Computed values

[r2SCAN] trigonal Zr20Sb12N3Te in No. 162: K_0 = 115 GPa
[the study of doping limits (r2SCAN+rVV10, against HSE06's band edges)] tetragonal Zn2TlLiS4 in No. 121: Fermi-level limit for hole doping, measured upward from the top of the valence band = 0.93 eV, E_C − E_F at the n-type doping limit = 0.77 eV, lesser of the p-type doping limit above E_V and the n-type doping limit below E_C = 0.77 eV
[evGW0 from r2SCAN] rhombohedral AgYO2 in No. 166: E_g^dir (evGW₀) = 4.88 eV
[vdW-DF-cx] tetragonal AlReSi in No. 129: ΔH_f = -0.49 eV atom⁻¹
[r2SCAN] trigonal Zr6Y2P9 in No. 162: K_0 = 103 GPa
[HSE06] Mg2Ge3O8 in Pmn21: calculated min. direct gap = 5.24 eV, ρ = 4.92 g/cm³, decomposition energy ΔE_d (compound minus competing phases) = 26 meV per atom
[r2SCAN+U] monoclinic Mn5Y6CaO18 in No. 4: calculated VBM–CBM gap = 0.67 eV
[r2SCAN] monoclinic FeCrTa2C3 (201) surface in No. 8: E_surf = 1.93 J/m²
[r2SCAN+rVV10] Y3Nb6C4Te3 in P4/mmm, no spin: volume = 18.8 A^3/atom
[r2SCAN] monoclinic Rb2HfO4 in No. 15: calculated VBM–CBM gap = 4.00 eV
[HSE06+D3] orthorhombic AlLiKRbAs2 in No. 57: net magnetization = 0.00 μB/atom
[r2SCAN] ScTaO4 in I41md, (100) surface: valence band maximum below the vacuum level = 7.79 eV
[r2SCAN+rVV10] rhombohedral TaSeS in No. 160 (remark: the magnetic order is undecided): largest atomic magnetic moment = 0.32 μ_B, spontaneous magnetization = 0.13 T, absolute spin polarisation at the Fermi level = 48 %, magnetic energy difference ΔE = E_other − E_FM (lowest-energy other order) = 1 meV per magnetic atom
[HSE06] AgInGeS4 in I-4: calculated VBM–CBM gap = 2.60 eV
[r2SCAN+rVV10] Rb(HNO3)3(NO3) in R3: ρ = 2.16 g/cm³, decomposition energy ΔE_d (compound minus competing phases) = 18 meV per atom, cohesive energy E_c = 3.70 eV atom⁻¹
[r2SCAN] hexagonal manganese monogermanide in No. 194: ΔH_f = -0.13 eV atom⁻¹